Calculated properties

At the DFT-PBE level, ScFe₂Co₃ (P6/mmm) shows a magnetization M of 1.5 μB/atom.
According to r2SCAN+rVV10, CuCdBr₃ (Cc) has a magnetization M of 0.0 μB/atom.